Calculations on PdAu6Zn2 (space group C2/m) with r2SCAN meta-GGA yield a formation energy of -0.12 eV/atom.
Calculations on BiPd2Mg (space group Fm-3m) with r2SCAN meta-GGA yield a formation energy of -0.45 eV/atom.
Calculations on HTeSe2 (space group C2/m) with r²SCAN+rVV10 yield a formation energy of 0.04 eV/atom.
With r2SCAN meta-GGA, we obtain for Cd3Zn3B4O12 (space group R3) a formation energy of -1.99 eV/atom.
With r2SCAN meta-GGA, we obtain for GaZnAgCu (space group F-43m) a formation energy of 0.03 eV/atom.
Calculations on CaAu2 (space group P6/mmm) with r2SCAN meta-GGA yield a formation energy of -0.75 eV/atom.
With r2SCAN meta-GGA, we obtain for ZnHgGeS4 (space group I-4) a formation energy of -0.49 eV/atom.
With r2SCAN meta-GGA, we obtain for Ca2Rh4ZnGa3 (space group P-4m2) a formation energy of -0.70 eV/atom.
Calculations on In2ScCa (space group P4/mmm) with r2SCAN meta-GGA yield a formation energy of -0.49 eV/atom.
With r2SCAN meta-GGA, we obtain for PuOTe (space group P4/nmm) a formation energy of -2.42 eV/atom.
With r2SCAN meta-GGA, we obtain for TbAl3 (terbium trialuminide) (space group R-3m) a formation energy of -0.47 eV/atom.
With r2SCAN meta-GGA, we obtain for MgSO4 (anhydrous magnesium sulfate) (space group I41/amd) a formation energy of -2.05 eV/atom. Measurements on MgSO4 (orthorhombic) find a formation enthalpy of -1284.9 kJ/mol, or -2.2195 eV/atom (298 K).
Calculations on Sc3Ru3Ge2P (space group P-62m) with r2SCAN meta-GGA yield a formation energy of -0.99 eV/atom.
With r2SCAN meta-GGA, we obtain for Fe3S8 (space group R-3) a formation energy of -0.35 eV/atom.
Calculations on Bi3CuGd5 (space group P63/mcm) with r²SCAN+rVV10 yield a formation energy of -0.84 eV/atom.
Calculations on RhNi3La2 (space group R-3m) with r2SCAN meta-GGA yield a formation energy of -0.41 eV/atom.